Simulation summary

| formula | symmetry | case | theory | remark | result |
|---|---|---|---|---|---|
| LaCeBr4 | P2/m | (10-1) surface, ending in half a plane of Br over half a plane of Ce, half a plane of Br and LaBr2 | r2SCAN+rVV10 | - | site-projected magnetic moment of the outermost Ce atoms 1.42 μ_B |
| (010)-oriented enargite-type copper selenophosphate surface | - | top layer Cu2Se2, then PSe | DFT-r2SCAN | - | mean in-plane tensile surface stress 0.1 N/m |
| (102)-oriented tetragonal MoLu2O6 surface | I-42m, tetragonal | top layer O (out of LuO2), then LuO (out of LuO2) and MoO2 | DFT-r2SCAN | - | outward displacement of the outermost O atoms relative to the slab centre -0.33 Å |
| orthorhombic Hf2N2S | Immm, orthorhombic | v(S) defect | DD-RSH-CAM | further charges may be stable | ε(+2/+1) − E_v 1.65 eV; E_c − ε(+2/+1) 1.88 eV; ε(+1/0) − E_v 2.21 eV; E_c − ε(+1/0) 1.31 eV; ε(0/-1) − E_v 3.12 eV; E_c − ε(0/-1) 0.40 eV |